Relaxed structures from a DFT study of these cases, among others:
- a bilayer of GaSe-type GaInSe2 (Se-In-Ga-Se from the bottom) on SnSe2 in AbC AccA stacking; sites lettered from the bottom, anions in capitals, strained to a common lattice
- a bilayer of GaSe-type GaInSe2 (Se-In-Ga-Se from the bottom) on SnSe2 in AbC BaaB stacking; sites lettered from the bottom, anions in capitals, strained to a common lattice
- a bilayer of GaSe-type GaInSe2 (Se-In-Ga-Se from the bottom) on SnSe2 midway between AbC AccA and AbC BaaB stacking; sites lettered from the bottom, anions in capitals, strained to a common lattice
- a bilayer of GaSe-type GaInSe2 (Se-In-Ga-Se from the bottom) on SnSe2 in AbC CbbC stacking; sites lettered from the bottom, anions in capitals, strained to a common lattice
- a bilayer of GaSe-type GaInSe2 (Se-In-Ga-Se from the bottom) on SnSe2 sliding from AbC AccA to AbC BaaB stacking; sites lettered from the bottom, anions in capitals, strained to a common lattice
- a bilayer of GaSe-type GaInSe2 (Se-In-Ga-Se from the bottom) on SnSe2 with its upper layer shifted 1/6 of the cell's long diagonal from AbC CbbC stacking; sites lettered from the bottom, anions in capitals, strained to a common lattice
- a bilayer of GaSe-type GaInSe2 (Se-In-Ga-Se from the bottom) on SnSe2 with its upper layer shifted 5/12 of the cell's long diagonal from AbC CbbC stacking; sites lettered from the bottom, anions in capitals, strained to a common lattice
- a bilayer of GaSe-type GaInSe2 (Se-In-Ga-Se from the bottom) on SnSe2 with its upper layer shifted 7/12 of the cell's long diagonal from AbC CbbC stacking; sites lettered from the bottom, anions in capitals, strained to a common lattice

They can include metastable forms, forms that only their symmetry keeps from distorting, and reference structures, such as a clean host or a free molecule. Many lattices were held, and may come from another functional.

A free-standing sheet (1 Ga, 1 In, 4 Se and 1 Sn atoms), relaxed in r2SCAN+rVV10:
7
Lattice="3.329 -1.922 0 3.329 1.922 0 0 0 26" pbc="T T F"
Se 0 0 6.937
Sn 2.219 0 8.508
Se 4.439 0 10.081
Se 4.439 0 13.936
In 2.219 0 15.303
Ga 2.219 0 17.916
Se 4.439 0 19.045

A free-standing sheet (1 Ga, 1 In, 4 Se and 1 Sn atoms), relaxed in r2SCAN+rVV10 with the layers' lateral shift held:
7
Lattice="3.329 -1.922 0 3.329 1.922 0 0 0 26" pbc="T T F"
Se 0.008 0 7.092
Sn 2.224 0 8.663
Se 4.427 0 10.237
Se 5.564 0 13.799
In 3.341 0 15.165
Ga 3.315 0 17.778
Se 5.534 0 18.908

A free-standing sheet (1 Ga, 1 In, 4 Se and 1 Sn atoms), relaxed in r2SCAN+rVV10:
7
Lattice="3.329 -1.922 0 3.329 1.922 0 0 0 26" pbc="T T F"
Se 0 0 7.28
Sn 2.219 0 8.851
Se 4.439 0 10.423
Se 0 0 13.588
In 4.439 0 14.955
Ga 4.439 0 17.568
Se 0 0 18.698

A free-standing sheet (1 Ga, 1 In, 4 Se and 1 Sn atoms), relaxed in r2SCAN+rVV10 with the layers' lateral shift held:
7
Lattice="3.329 -1.922 0 3.329 1.922 0 0 0 26" pbc="T T F"
Se 6.652 0 7.253
Sn 2.216 0 8.823
Se 4.448 0 10.396
Se 0.545 0 13.627
In 4.984 0 14.994
Ga 5.004 0 17.607
Se 0.564 0 18.736

A free-standing sheet (1 Ga, 1 In, 4 Se and 1 Sn atoms), relaxed in r2SCAN+rVV10 with the layers' lateral shift held:
7
Lattice="3.329 -1.922 0 3.329 1.922 0 0 0 26" pbc="T T F"
Se 6.653 0 7.218
Sn 2.217 0 8.789
Se 4.446 0 10.361
Se 1.107 0 13.66
In 5.544 0 15.026
Ga 5.552 0 17.639
Se 1.113 0 18.768

A free-standing sheet (1 Ga, 1 In, 4 Se and 1 Sn atoms), relaxed in r2SCAN+rVV10 with the layers' lateral shift held:
7
Lattice="3.329 -1.922 0 3.329 1.922 0 0 0 26" pbc="T T F"
Se -0.001 0 7.237
Sn 2.219 0 8.807
Se 4.439 0 10.38
Se 1.669 0 13.64
In 6.104 0 15.006
Ga 6.101 0 17.619
Se 1.662 0 18.748

A free-standing sheet (1 Ga, 1 In, 4 Se and 1 Sn atoms), relaxed in r2SCAN+rVV10:
7
Lattice="3.329 -1.922 0 3.329 1.922 0 0 0 26" pbc="T T F"
Se 0 0 7.265
Sn 2.219 0 8.835
Se 4.439 0 10.407
Se 2.219 0 13.601
In 0 0 14.966
Ga 0 0 17.579
Se 2.219 0 18.709

A free-standing sheet (1 Ga, 1 In, 4 Se and 1 Sn atoms), relaxed in r2SCAN+rVV10 with the layers' lateral shift held:
7
Lattice="3.329 -1.922 0 3.329 1.922 0 0 0 26" pbc="T T F"
Se 6.653 0 7.083
Sn 2.217 0 8.654
Se 4.446 0 10.227
Se 3.312 0 13.806
In 1.097 0 15.173
Ga 1.124 0 17.786
Se 3.344 0 18.915

A free-standing sheet (1 Ga, 1 In, 4 Se and 1 Sn atoms), relaxed in rev-vdW-DF2:
7
Lattice="3.3523 -1.9355 0 3.3523 1.9355 0 0 0 26" pbc="T T F"
Se 0 0 6.944
Sn 2.235 0 8.539
Se 4.47 0 10.138
Se 4.47 0 13.884
In 2.235 0 15.27
Ga 2.235 0 17.9
Se 4.47 0 19.052

A free-standing sheet (1 Ga, 1 In, 4 Se and 1 Sn atoms), relaxed in rev-vdW-DF2 with the layers' lateral shift held:
7
Lattice="3.3523 -1.9355 0 3.3523 1.9355 0 0 0 26" pbc="T T F"
Se 0.011 0 7.104
Sn 2.24 0 8.698
Se 4.454 0 10.297
Se 5.607 0 13.742
In 3.368 0 15.129
Ga 3.335 0 17.759
Se 5.57 0 18.912

A free-standing sheet (1 Ga, 1 In, 4 Se and 1 Sn atoms), relaxed in rev-vdW-DF2:
7
Lattice="3.3523 -1.9355 0 3.3523 1.9355 0 0 0 26" pbc="T T F"
Se 0 0 7.298
Sn 2.235 0 8.892
Se 4.47 0 10.489
Se 0 0 13.522
In 4.47 0 14.913
Ga 4.47 0 17.544
Se 0 0 18.697

A free-standing sheet (1 Ga, 1 In, 4 Se and 1 Sn atoms), relaxed in rev-vdW-DF2 with the layers' lateral shift held:
7
Lattice="3.3523 -1.9355 0 3.3523 1.9355 0 0 0 26" pbc="T T F"
Se 6.696 0 7.271
Sn 2.231 0 8.865
Se 4.483 0 10.463
Se 0.548 0 13.563
In 5.018 0 14.952
Ga 5.039 0 17.583
Se 0.569 0 18.735

A free-standing sheet (1 Ga, 1 In, 4 Se and 1 Sn atoms), relaxed in rev-vdW-DF2 with the layers' lateral shift held:
7
Lattice="3.3523 -1.9355 0 3.3523 1.9355 0 0 0 26" pbc="T T F"
Se 6.698 0 7.234
Sn 2.232 0 8.827
Se 4.48 0 10.425
Se 1.113 0 13.598
In 5.581 0 14.986
Ga 5.593 0 17.617
Se 1.123 0 18.769

A free-standing sheet (1 Ga, 1 In, 4 Se and 1 Sn atoms), relaxed in rev-vdW-DF2 with the layers' lateral shift held:
7
Lattice="3.3523 -1.9355 0 3.3523 1.9355 0 0 0 26" pbc="T T F"
Se 6.703 0 7.253
Sn 2.235 0 8.846
Se 4.471 0 10.444
Se 1.682 0 13.579
In 6.148 0 14.966
Ga 6.142 0 17.597
Se 1.673 0 18.749

A free-standing sheet (1 Ga, 1 In, 4 Se and 1 Sn atoms), relaxed in rev-vdW-DF2:
7
Lattice="3.3523 -1.9355 0 3.3523 1.9355 0 0 0 26" pbc="T T F"
Se 0 0 7.283
Sn 2.235 0 8.876
Se 4.47 0 10.474
Se 2.235 0 13.537
In 0 0 14.924
Ga 0 0 17.555
Se 2.235 0 18.707

A free-standing sheet (1 Ga, 1 In, 4 Se and 1 Sn atoms), relaxed in rev-vdW-DF2 with the layers' lateral shift held:
7
Lattice="3.3523 -1.9355 0 3.3523 1.9355 0 0 0 26" pbc="T T F"
Se 6.699 0 7.087
Sn 2.231 0 8.681
Se 4.479 0 10.279
Se 3.337 0 13.755
In 1.107 0 15.142
Ga 1.13 0 17.773
Se 3.365 0 18.925

A free-standing sheet (1 Ga, 1 In, 4 Se and 1 Sn atoms), relaxed in optB86b-vdW:
7
Lattice="3.3443 -1.9308 0 3.3443 1.9308 0 0 0 26" pbc="T T F"
Se 0 0 6.945
Sn 2.23 0 8.54
Se 4.459 0 10.14
Se 4.459 0 13.883
In 2.23 0 15.273
Ga 2.23 0 17.898
Se 4.459 0 19.052

A free-standing sheet (1 Ga, 1 In, 4 Se and 1 Sn atoms), relaxed in optB86b-vdW with the layers' lateral shift held:
7
Lattice="3.3443 -1.9308 0 3.3443 1.9308 0 0 0 26" pbc="T T F"
Se 0.01 0 7.102
Sn 2.235 0 8.697
Se 4.443 0 10.297
Se 5.595 0 13.743
In 3.361 0 15.134
Ga 3.325 0 17.759
Se 5.555 0 18.913

A free-standing sheet (1 Ga, 1 In, 4 Se and 1 Sn atoms), relaxed in optB86b-vdW:
7
Lattice="3.3443 -1.9308 0 3.3443 1.9308 0 0 0 26" pbc="T T F"
Se 0 0 7.295
Sn 2.23 0 8.889
Se 4.459 0 10.487
Se 0 0 13.525
In 4.459 0 14.919
Ga 4.459 0 17.545
Se 0 0 18.7

A free-standing sheet (1 Ga, 1 In, 4 Se and 1 Sn atoms), relaxed in optB86b-vdW with the layers' lateral shift held:
7
Lattice="3.3443 -1.9308 0 3.3443 1.9308 0 0 0 26" pbc="T T F"
Se 6.68 0 7.268
Sn 2.225 0 8.862
Se 4.472 0 10.461
Se 0.546 0 13.565
In 5.006 0 14.958
Ga 5.028 0 17.584
Se 0.568 0 18.739

A free-standing sheet (1 Ga, 1 In, 4 Se and 1 Sn atoms), relaxed in optB86b-vdW with the layers' lateral shift held:
7
Lattice="3.3443 -1.9308 0 3.3443 1.9308 0 0 0 26" pbc="T T F"
Se 6.682 0 7.228
Sn 2.227 0 8.823
Se 4.468 0 10.422
Se 1.11 0 13.602
In 5.567 0 14.994
Ga 5.58 0 17.619
Se 1.12 0 18.774

A free-standing sheet (1 Ga, 1 In, 4 Se and 1 Sn atoms), relaxed in optB86b-vdW with the layers' lateral shift held:
7
Lattice="3.3443 -1.9308 0 3.3443 1.9308 0 0 0 26" pbc="T T F"
Se 6.687 0 7.247
Sn 2.229 0 8.841
Se 4.46 0 10.44
Se 1.678 0 13.583
In 6.133 0 14.973
Ga 6.128 0 17.599
Se 1.668 0 18.753

A free-standing sheet (1 Ga, 1 In, 4 Se and 1 Sn atoms), relaxed in optB86b-vdW:
7
Lattice="3.3443 -1.9308 0 3.3443 1.9308 0 0 0 26" pbc="T T F"
Se 0 0 7.278
Sn 2.23 0 8.872
Se 4.459 0 10.47
Se 2.23 0 13.542
In 0 0 14.931
Ga 0 0 17.557
Se 2.23 0 18.712

A free-standing sheet (1 Ga, 1 In, 4 Se and 1 Sn atoms), relaxed in optB86b-vdW with the layers' lateral shift held:
7
Lattice="3.3443 -1.9308 0 3.3443 1.9308 0 0 0 26" pbc="T T F"
Se 6.683 0 7.087
Sn 2.226 0 8.682
Se 4.468 0 10.281
Se 3.328 0 13.754
In 1.103 0 15.145
Ga 1.129 0 17.77
Se 3.358 0 18.925

A free-standing sheet (1 Ga, 1 In, 4 Se and 1 Sn atoms), relaxed in LDA:
7
Lattice="3.2883 -1.8985 0 3.2883 1.8985 0 0 0 26" pbc="T T F"
Se 0 0 7.053
Sn 2.192 0 8.627
Se 4.384 0 10.206
Se 4.384 0 13.877
In 2.192 0 15.247
Ga 2.192 0 17.822
Se 4.384 0 18.955

A free-standing sheet (1 Ga, 1 In, 4 Se and 1 Sn atoms), relaxed in LDA with the layers' lateral shift held:
7
Lattice="3.2883 -1.8985 0 3.2883 1.8985 0 0 0 26" pbc="T T F"
Se 0.008 0 7.218
Sn 2.197 0 8.792
Se 4.372 0 10.372
Se 5.495 0 13.731
In 3.3 0 15.102
Ga 3.275 0 17.678
Se 5.467 0 18.81

A free-standing sheet (1 Ga, 1 In, 4 Se and 1 Sn atoms), relaxed in LDA:
7
Lattice="3.2883 -1.8985 0 3.2883 1.8985 0 0 0 26" pbc="T T F"
Se 0 0 7.446
Sn 2.192 0 9.019
Se 4.384 0 10.599
Se 0 0 13.488
In 4.384 0 14.864
Ga 4.384 0 17.441
Se 0 0 18.574

A free-standing sheet (1 Ga, 1 In, 4 Se and 1 Sn atoms), relaxed in LDA with the layers' lateral shift held:
7
Lattice="3.2883 -1.8985 0 3.2883 1.8985 0 0 0 26" pbc="T T F"
Se 6.567 0 7.415
Sn 2.188 0 8.989
Se 4.398 0 10.569
Se 0.535 0 13.531
In 4.92 0 14.905
Ga 4.945 0 17.482
Se 0.56 0 18.614

A free-standing sheet (1 Ga, 1 In, 4 Se and 1 Sn atoms), relaxed in LDA with the layers' lateral shift held:
7
Lattice="3.2883 -1.8985 0 3.2883 1.8985 0 0 0 26" pbc="T T F"
Se 6.569 0 7.371
Sn 2.189 0 8.945
Se 4.395 0 10.525
Se 1.089 0 13.571
In 5.472 0 14.944
Ga 5.488 0 17.52
Se 1.104 0 18.653

A free-standing sheet (1 Ga, 1 In, 4 Se and 1 Sn atoms), relaxed in LDA with the layers' lateral shift held:
7
Lattice="3.2883 -1.8985 0 3.2883 1.8985 0 0 0 26" pbc="T T F"
Se 6.574 0 7.391
Sn 2.192 0 8.964
Se 4.387 0 10.544
Se 1.647 0 13.551
In 6.028 0 14.923
Ga 6.027 0 17.499
Se 1.643 0 18.632

A free-standing sheet (1 Ga, 1 In, 4 Se and 1 Sn atoms), relaxed in LDA:
7
Lattice="3.2883 -1.8985 0 3.2883 1.8985 0 0 0 26" pbc="T T F"
Se 0 0 7.427
Sn 2.192 0 8.999
Se 4.384 0 10.579
Se 2.192 0 13.507
In 0 0 14.878
Ga 0 0 17.455
Se 2.192 0 18.587

A free-standing sheet (1 Ga, 1 In, 4 Se and 1 Sn atoms), relaxed in LDA with the layers' lateral shift held:
7
Lattice="3.2883 -1.8985 0 3.2883 1.8985 0 0 0 26" pbc="T T F"
Se 6.573 0 7.2
Sn 2.19 0 8.774
Se 4.39 0 10.353
Se 3.279 0 13.746
In 1.09 0 15.116
Ga 1.104 0 17.692
Se 3.296 0 18.824

A free-standing sheet (1 Ga, 1 In, 4 Se and 1 Sn atoms), relaxed in r2SCAN+rVV10 with the layers' lateral shift held:
7
Lattice="3.329 -1.922 0 3.329 1.922 0 0 0 26" pbc="T T F"
Se 3.326 1.915 7.16
Sn 2.218 -0.004 8.731
Se 4.444 0.011 10.304
Se 1.109 0.461 13.715
In 5.547 0.466 15.081
Ga 5.549 0.498 17.694
Se 1.111 0.498 18.824
